DFT results

- Ni6SiAs (P4/mmm), on the lattice of Ni6SiSb: WC (remark: doubtful: the average over energy may be far from the value at the Fermi level itself, and can even change the other way) density of states within about 0.2 eV of the Fermi level 0.688 states/eV per atom
- Ti6AgGe (P-6m2): LDA (remark: doubtful: the average over energy may be far from the value at the Fermi level itself, and can even change the other way) density of states within about 0.2 eV of the Fermi level 1.165 states/eV per atom
- lanthanum tin carbide La3SnC (I4mm): HSE06 density of states within about 0.2 eV of the Fermi level 0.666 states/eV per atom
- PtHfSSe3 (P3m1), at 1.5 GPa: LDA density of states within about 0.2 eV of the Fermi level 0.121 states/eV per atom
- Ti4CN3 (I4/mmm), on the lattice of Zr4CN3: r2SCAN+rVV10+SOC density of states within about 0.2 eV of the Fermi level 0.401 states/eV per atom
- titanium nickel silicide Ti2NiSi (P4/mmm), on the lattice of V2NiSi: HSE06 density of states within about 0.2 eV of the Fermi level 0.314 states/eV per atom, spin polarisation near the Fermi level 27.73 %, largest spin moment on one atom 0.828 μB
- hafnium nickel silicide Hf2NiSi2 (Immm): r2SCAN+rVV10 density of states within about 0.2 eV of the Fermi level 0.569 states/eV per atom
- LaLuZrGa2 (I-4m2): r2SCAN density of states within about 0.2 eV of the Fermi level 0.986 states/eV per atom
- Cr-Co-Ni compound CrCoNi2 (P4/mmm): r2SCAN+SOC density of states within about 0.2 eV of the Fermi level 0.997 states/eV per atom, largest spin moment on one atom 2.294 μB, largest orbital moment on one atom, in size 0.051 μB
- Ag-Cu-In compound AgCu2In (Ama2): PBEsol density of states within about 0.2 eV of the Fermi level 0.315 states/eV per atom, shear modulus (Hill average) 31.33 GPa, Young's modulus (Hill average) 86.35 GPa, Poisson's ratio (Hill average) 0.378, longitudinal speed of sound in a polycrystal 4.078 km/s, transverse speed of sound in a polycrystal 1.805 km/s
- Au2GeSe3 (Imm2): HSE06 density of states within about 0.2 eV of the Fermi level 0.123 states/eV per atom
- barium iridium oxide Ba2IrO4 (I4/mmm): TM density of states within about 0.2 eV of the Fermi level 0.541 states/eV per atom
- WTaSe3Te (P3m1), +4.5% shear strain between [0001] and [1-100]: r2SCAN+rVV10 density of states within about 0.2 eV of the Fermi level 0.491 states/eV per atom
- NiAuCd2 (R3m): AM05 density of states within about 0.2 eV of the Fermi level 0.614 states/eV per atom, mean Fermi velocity 4.964 10⁵ m/s
- Y-Pd-Sn compound Y2PdSn (Amm2): OFR2 density of states within about 0.2 eV of the Fermi level 0.564 states/eV per atom, mean Fermi velocity 3.358 10⁵ m/s
- PbSi2CGe2 (P3m1), +3% biaxial strain in the (11-20) plane, other dimensions held: r2SCAN+rVV10 density of states within about 0.2 eV of the Fermi level 0.059 states/eV per atom, energy relative to the unstrained cell 22.16 meV/atom, mean in-plane stress, positive in tension 5.469 GPa
- NbRu3 (Pm-3m), on the lattice of NbNi3: MS2 density of states within about 0.2 eV of the Fermi level 0.839 states/eV per atom, mean Fermi velocity 6.266 10⁵ m/s
- Ba-Ag-Zn-Ga compound BaAgZn2Ga (Imm2): WC density of states within about 0.2 eV of the Fermi level 0.511 states/eV per atom
- Mn-Au compound MnAu5 (P-62m), +6.75% shear strain between [0001] and [1-100]: r2SCAN density of states within about 0.2 eV of the Fermi level 0.332 states/eV per atom, spin polarisation near the Fermi level -19.10 %, largest spin moment on one atom 4.424 μB, energy relative to the unstrained cell 6.219 meV/atom, shear stress 1.688 GPa
- Ta-V compound Ta2V (P4/nmm), on the lattice of Ta2Mo: r2SCAN density of states within about 0.2 eV of the Fermi level 1.445 states/eV per atom
- CdRuNiPb (F-43m): r2SCAN density of states within about 0.2 eV of the Fermi level 0.634 states/eV per atom, mean Fermi velocity 4.062 10⁵ m/s
- Nb-Co compound NbCo5 (Cmmm): HSE12s (remark: doubtful: the cell isn't fully relaxed) density of states within about 0.2 eV of the Fermi level 0.424 states/eV per atom, spin polarisation near the Fermi level 4.73 %, largest spin moment on one atom 2.515 μB
- barium silver gold phosphide Ba2AgAuP2 (P-6m2): PBEsol density of states within about 0.2 eV of the Fermi level 0.088 states/eV per atom, shear modulus (Hill average) 36.29 GPa, Young's modulus (Hill average) 91.34 GPa, elastic constant C11 129.3 GPa, elastic constant C12 41.10 GPa, elastic constant C13 39.15 GPa
- CoRu7 (Fm-3m): HISS density of states within about 0.2 eV of the Fermi level 0.745 states/eV per atom, shear modulus (Hill average) 235.8 GPa, Young's modulus (Hill average) 582.1 GPa, elastic constant C11 605.1 GPa, elastic constant C12 245.3 GPa, elastic constant C44 282.6 GPa
- Ti-Ag-In compound TiAg2In (P4mm): SCAN density of states within about 0.2 eV of the Fermi level 0.649 states/eV per atom, mean Fermi velocity 3.894 10⁵ m/s
- Sc3Se2S2 (C2/m): r2SCAN+D3(BJ) density of states within about 0.2 eV of the Fermi level 0.283 states/eV per atom
- Ba-Cu compound Ba2Cu (Amm2): HSE06 density of states within about 0.2 eV of the Fermi level 0.734 states/eV per atom, mean Fermi velocity 4.259 10⁵ m/s
- barium palladium gold phosphide Ba2PdAuP2 (P-6m2), at 4 GPa: MS-PBEl (remark: doubtful: the average over energy may be far from the value at the Fermi level itself, and can even change the other way) density of states within about 0.2 eV of the Fermi level 0.185 states/eV per atom
- Ga4InP2Sb3 (R3m), at 2 GPa: LDA density of states within about 0.2 eV of the Fermi level 0.033 states/eV per atom
- Pt5In (P-62m), +1.6% biaxial strain in the (0001) plane: PBEsol density of states within about 0.2 eV of the Fermi level 1.059 states/eV per atom, energy relative to the unstrained cell 6.532 meV/atom, mean in-plane stress, positive in tension 4.048 GPa
- Ca-Y-Pt-In compound CaYPt4In2 (P-6m2): HSE06 density of states within about 0.2 eV of the Fermi level 0.415 states/eV per atom
- Ta2Se3 (P21/m): LDA (VWN) density of states within about 0.2 eV of the Fermi level 0.436 states/eV per atom